According to PBEsol on HSE06 geometries, titanium incorporated on the hafnium sublattice neighboring the hydrogen interstitial (Ti<sub>Hf</sub>–H<sub>i</sub>) in monoclinic hafnia (P2<sub>1</sub>/c) (charge 0, spin 1/2, about C1 symmetry, nucleus: Hf with 7 O at 2.06 to 2.25 Å, 3.32 Å from the atom with the most spin) (remark: hardly checked against measurements for such a metal; the isotropic part lacks core polarization) has an isotropic ¹⁷⁷Hf hyperfine coupling a of 13.2 MHz and an axial ¹⁷⁷Hf hyperfine coupling b (A∥ = a + 2b) of -0.23 MHz.
According to PBEsol on HSE06 geometries, antisite silicon on the hafnium sublattice (Si<sub>Hf</sub>) in HfSiO<sub>4</sub> (hafnium orthosilicate) (I4<sub>1</sub>/amd) (charge +2, spin 1, about C1 symmetry, nucleus: Hf with 8 O at 2.05 to 2.56 Å, 4.07 Å from the atom with the most spin) (remark: a lower, rearranged state exists; the isotropic part lacks core polarization) has an isotropic ¹⁷⁷Hf hyperfine coupling a of -6.01 MHz and an axial ¹⁷⁷Hf hyperfine coupling b (A∥ = a + 2b) of 0.13 MHz.
At the PBEsol on HSE06 geometries level, silicon incorporated on the hafnium sublattice (Si<sub>Hf</sub>) in ordered Hf<sub>0.5</sub>Zr<sub>0.5</sub>O<sub>2</sub> (Pc) (polar orthorhombic phase, Hf and Zr in alternate (001) planes, charge -1, spin 1/2, about C1 symmetry, nucleus: Hf with 7 O at 2.11 to 2.26 Å, 3.28 Å from the atom with the most spin) (remark: the isotropic part lacks core polarization) shows an isotropic ¹⁷⁷Hf hyperfine coupling a of 10.7 MHz and an axial ¹⁷⁷Hf hyperfine coupling b (A∥ = a + 2b) of 0.89 MHz.